{"compound": "Mg on Ga's site with added H near the interface of Si3N4 on the polar faces of GaN", "system": "0.9 Å into the GaN from interface 1, the Ga face, (0001), of GaN against Si3N4", "method": "HISS", "remark": "one site in one model; shallow levels aren't counted; its depth differs with its charge", "stable charge from the valence band maximum to the conduction band minimum of GaN [e]": 0.00}
{"compound": "cubic Y2O3", "system": "N-N pair (N_O–N_O), charge +1, spin 1/2, about C2 symmetry, nucleus: O with 4 Y at 2.23 to 2.34 Å, 4.63 Å from the atom with the most spin, mean of 4 alike", "method": "HSE06", "oxygen-17 hyperfine interaction tensor eigenvalue closest to zero [MHz]": -1.67, "intermediate-magnitude principal value of the ¹⁷O hyperfine tensor [MHz]": -1.73, "¹⁷O principal hyperfine coupling constant (largest in magnitude) [MHz]": -3.89, "core-polarization contribution to the ¹⁷O isotropic hyperfine coupling constant [MHz]": 0.54}
{"compound": "wurtzite AlN", "system": "Mg-Zn pair (Mg_Al–Zn_Al), charge 0, spin 1, about Cs symmetry, nucleus: N with 2 Al at 1.88 Å, 1 Mg at 2.06 Å and 1 Zn at 2.06 Å, with the most spin", "method": "DD-PBE0 on HSE06 geometries", "a_iso(¹⁴N) [MHz]": 7.21, "axial part b of the ¹⁴N hyperfine interaction (A∥ = a_iso + 2b) [MHz]": 13.8, "¹⁴N quadrupole coupling constant e²qQ/h [MHz]": 5.42, "Voronoi spin population of the atom [electrons]": 0.651}
{"compound": "reconstructed alpha-cristobalite SiO2(101) slab with NH2, 4.9 HF per nm² adsorbed", "system": "removal of one surface atom as H2O(g), lateral cell area of 1.63 nm²", "method": "r2SCAN+rVV10", "remark": "not checked against measurements; an upper bound; the surface is metastable, as it has a lower form", "removal energy at the easiest site found, with any ligands taken from the surface [eV]": 4.17}
{"compound": "Al(100) slab, initially bare, with S surface coverage of 6.3 atoms per square nanometre", "system": "removal of one surface atom as Al(g), lateral cell area of 1.27 nm²", "method": "r2SCAN+rVV10", "remark": "not checked against measurements; a rebuilt layer, which a real surface needn't reach; an upper bound", "removal energy at the easiest site found, with any ligands taken from the surface [eV]": 4.47}
{"compound": "the reaction BHCl2* → BCl2* + H* on Rh(100)", "method": "rev-vdW-DF2", "remark": "this method missed its lab check; the saddle is mainly another motion than the bond's breaking; further bonds break past the saddle", "E_TS − E_IS, with the adsorbed reactant as initial state [eV]": 0.00, "saddle-point energy with respect to the gaseous reactant [eV]": -1.95}
{"compound": "Ta(100) without adsorbates", "system": "recoil ejection of Ta from the surface, 0.87 nm² cell at 0 K, one run after an energy transfer of 9.841 eV knocks the outermost Ta outward along the normal, initially 9 Ta–Ta bonds to the surface", "method": "r2SCAN molecular dynamics", "maximum restoring force on the Ta atom [eV/Å]": 3.87, "Ta rise at F_max [angstrom]": 0.61, "trajectory angle to the surface normal upon detachment of the tantalum [deg]": 1, "in-plane E_k of the Ta recoil as it escapes the surface [eV]": 0.00, "slab kinetic energy as the Ta atom clears the surface [eV]": 0.22, "maximum displacement magnitude among slab atoms when the Ta recoil has just cleared the surface [angstrom]": 0.31}
{"compound": "aqueous reaction Si(NH2)2(OH)-NHSiH3 + F⁻ (Si–N cleavage, SiN_x cluster model)", "system": "plus 2 explicit H2O, etchant conc. 1 M, proceeding associatively", "method": "ωB97M-V/SMD//B3LYP-D4", "remark": "this method missed its lab check", "electronic energy of the post-reaction complex with respect to the separated reactants [kJ mol⁻¹]": -55.9}
{"compound": "Ru(cod)(CO)3 adsorbed on Ru(0001) precovered with 7.5 O per nm²", "system": "1.59 nm² cell, cod: 1,5-cyclooctadiene", "method": "rev-vdW-DF2", "remark": "a ligand is bound by another atom than usual", "shortest Ru(adsorbate)–Ru(surface) bond length [angstrom]": 2.84, "shortest C–Ru bond length between adsorbate and surface [angstrom]": 2.00, "shortest O–Ru bond length between adsorbate and surface [angstrom]": 2.17, "maximum Ru-C bond length within the adsorbate [angstrom]": 2.28, "r_max(C–C), adsorbate-internal bonds [angstrom]": 1.54, "maximum Ru-O bond length within the adsorbate [angstrom]": 2.39}
{"compound": "amorphous In-Ga-Zn-O (In:Ga:Zn = 1:3:6)", "system": "O atom (bonded to 2 Ga and 1 Zn; 3.17 Å from the defect) at an O vacancy (charge +2; the missing O was bonded to 1 Ga and 3 Zn; nearest metals Zn at 2.0 Å, Zn at 2.1 Å, Zn at 2.1 Å, Ga at 2.5 Å and Zn at 3.2 Å)", "method": "r²SCAN", "remark": "not checked against measurements; a learned potential made the glass; without the cell's charged background, about 0.2 eV higher per unit of positive charge; with the core hole its sign may differ", "O 1s binding energy shift without final-state effects, relative to the O average in the defect-free film [eV]": 0.14, "O 1s binding energy shift in the initial-state approximation, relative to the same atom without the defect [eV]": 0.03}
{"compound": "amorphous In-Ga-Zn oxide (In:Ga:Zn = 1:2:1)", "system": "O atom (bonded to 2 In and 2 Ga at 1.94 to 2.44 Å), defect-free, quenched sample 8", "method": "HSE06 on r2SCAN geometries", "remark": "such values missed their lab check; a learned potential made the glass", "NQCC C_Q for ¹⁷O [MHz]": 5.23}
{"compound": "Cu", "space_group": "Fm-3m, no. 225", "system": "ordered alloy with P on 1 of 16 Cu sites, charge-neutral Cu15P supercell (Im-3m) under uniaxial tensile stress along [110]", "method": "r²SCAN", "transverse strain perpendicular to the loading direction and to [001] at 1% tensile strain [%]": 0.2, "transverse strain perpendicular to the loading direction and to [001] at 2.5% tensile strain [%]": 0.4, "transverse strain perpendicular to the loading direction and to [001] at 5% tensile strain [%]": 1.0, "transverse strain perpendicular to the loading direction and to [001] at 6.2% tensile strain [%]": 1.3, "transverse strain perpendicular to the loading direction and to [001] at 7.5% tensile strain [%]": 1.8, "transverse strain perpendicular to the loading direction and to [001] at 8.8% tensile strain [%]": 2.3}
{"compound": "rutile GeO2", "space_group": "P42/mnm, no. 136", "system": "oxygen divacancy (V_O–V_O), charge +1, spin 1/2, about C2h symmetry, nucleus: O with 3 Ge at 1.85 to 1.95 Å, 3.14 Å from the atom with the most spin, mean of 4 alike", "method": "r2SCAN on HSE06 geometries", "remark": "in a test radical the isotropic part was over 25% off the all-electron value", "¹⁷O Fermi contact term [MHz]": -12.7, "anisotropic part b of the ¹⁷O hyperfine interaction (A∥ = a_iso + 2b) [MHz]": -2.19}
{"compound": "RuCl4* dissociation into RuCl3* and Cl* on Al-terminated RuAl(100) with 16.7 preadsorbed H atoms per nm²", "system": "simulation cell of 1.07 nm² in the surface plane", "method": "harmonic transition-state theory on optB88-vdW//rev-vdW-DF2", "remark": "the same calculation in rev-vdW-DF2 missed its lab check on clean surfaces' barriers; the layer rearranges into a higher form than its reference, and a lower one may exist; any barrier to entering the layer is left out; may be too fast, as any rise to the separated fragments isn't counted", "log10 of the unblocked reaction probability per gas-surface encounter at 300 °C (no blocking by the layer)": 0.0}
{"compound": "amorphous oxide of In and Zn in the atomic ratio 1:5", "system": "11 non-hydroxyl O atoms (those within 4 Å of the defect) at interstitial H (charge +1; as a hydroxyl; nearest metals Zn at 2.2 Å, Zn at 2.4 Å, Zn at 2.5 Å, Zn at 2.6 Å and Zn at 3.0 Å)", "method": "r²SCAN", "remark": "not checked against measurements; a learned potential made the glass; includes a lasting rearrangement of the glass; without the cell's charged background, about 0.2 eV higher per unit of positive charge", "mean O 1s binding energy shift in the initial-state approximation, relative to the same atoms without the defect [eV]": 0.12}
{"compound": "Sc-Al compound ScAl", "space_group": "Pm-3m, no. 221", "system": "La diffusion by exchange with a vacancy, La on an Al site next to an Al vacancy, the lowest-energy complex having La shifted to Sc's site, μ limits set by elemental references or spontaneous vacancies, other phases excluded", "method": "optB86b-vdW on r2SCAN geometries", "remark": "the same calculation in r2SCAN missed its lab check; the whole cell distorts, so it may depend on the cell's size; may not be converged with the cell's size; an upper bound; diffusion in real samples may be far faster", "E_a for diffusion, equilibrium c_v, Sc-rich [eV]": 2.33, "E_a for diffusion, equilibrium c_v, Al-rich [eV]": 3.28}
{"compound": "SiC", "space_group": "P63mc, no. 186", "system": "cleavage through a sheet of interstitial H in the (0001) plane, 4H, 6.1 H/nm² = 1 H per 2 primitive in-plane cells, charge-neutral supercell, cut across a 1.89 Å gap between atomic planes, Si termination on one face and C on the other", "method": "r2SCAN+rVV10 on r2SCAN geometries", "remark": "not checked against measurements; may depend on the slab's thickness", "change in relaxed ideal work of fracture per H atom (energy at the new surface minus that in the bulk, negative if embrittling) [eV]": -4.93, "relative change in relaxed cleavage energy compared with the pristine crystal [%]": -64.7, "relaxed W_sep (total for the two surfaces) [J/m^2]": 2.63}
{"compound": "monoclinic HfO2", "space_group": "P21/c", "system": "S on O's site next to a vacancy of O, on the O site with 3 Hf neighbours at a mean 2.08 Å and the O site with 3 Hf neighbours at a mean 2.08 Å, net spin 1 μB at charge +3 and 0 μB at charge +2, in a metastable form at charge +2", "method": "HISS", "remark": "it has rearranged away from the named sites; one charge is never the lowest (negative U); such values missed their lab check", "emission FWHM at 0 K for electron capture in charge state +3 [eV]": 0.60}
{"compound": "amorphous In-Ga oxide (In:Ga = 1:2)", "system": "O atom (bonded to 1 In and 3 Ga; to 3 Ga without the defect; 3.55 Å from the defect) at an O vacancy (charge 0; the missing O was bonded to 1 In and 2 Ga; nearest metals Ga at 1.7 Å, In at 1.8 Å, Ga at 2.4 Å, Ga at 3.4 Å and Ga at 3.4 Å)", "method": "HSE06 on r2SCAN geometries", "remark": "such values missed their lab check; a learned potential made the glass; it may ionize in a larger cell", "NQCC C_Q for ¹⁷O [MHz]": 2.24}
{"compound": "cubic zinc blende Zn0.67Mg0.33O with S replacing 4.17% of the anions", "system": "zero stress, one Zn32Mg16O46S2 special quasirandom structure (SQS)", "method": "LDA", "remark": "the same calculation in HSE06 missed its lab check", "calculated E_gap (counting any defect levels) [eV]": 1.40}
{"compound": "zinc-blende InP", "space_group": "F-43m", "system": "Cu on In's site, net spin 1 μB at charge -1 and 0 μB at charge -2", "method": "r²SCAN", "remark": "such barriers missed their lab check, and real ones can be far lower", "classical electron-capture energy barrier from the crossing of the configuration-coordinate curves, initial charge -1 [eV]": 0.34, "E_b (Marcus), electron capture, q = -1 [eV]": 0.42, "Marcus activation energy for hole capture by the defect in charge state -2 [eV]": 0.56}
{"compound": "amorphous In-Ga-Zn-O (In:Ga:Zn = 5:1:3)", "system": "Zn atom (bonded to 4 O; 2.02 Å from the defect) at an O vacancy (charge +2; the missing O was bonded to 2 In and 2 Zn; nearest metals Zn at 1.8 Å, Zn at 2.0 Å, In at 2.4 Å, In at 2.4 Å and Ga at 3.1 Å)", "method": "r²SCAN", "remark": "such values missed their lab check; a learned potential made the glass; includes a lasting rearrangement of the glass; the sign means little, as η is near 1", "C_Q (e²qQ/h) of ⁶⁷Zn [MHz]": 15.0, "EFG asymmetry parameter η": 0.91}
{"compound": "pristine (001) facet of monoclinic-phase ZrO2", "system": "etch step *ZrCl2 + HCl(g) → *ZrCl2-Cl + H (on 1 O), where Cl is shared with Zr (HCl splitting its H-Cl bond; once the site has reacted with 2 HCl), periodic slab with a lateral area of 1.07 nm²", "method": "RPBE//r2SCAN+rVV10", "remark": "not checked against measurements; the surface is metastable, as it has a lower form", "ΔE_rxn from isolated reactants to product [eV]": -0.33, "energy of the same dissociation from the separated reactants to its lowest product found, which may be bonded otherwise than in the equation [eV]": -0.49}
{"compound": "Zn4SeS3", "space_group": "P-43m, no. 215", "system": "Ni dopant on a Zn site (Ni_Zn), ordered alloy", "method": "HSE06", "remark": "this method missed its lab check", "highest stable charge state [e]": 0.00, "lowest value of q among the stable charge states [e]": -1}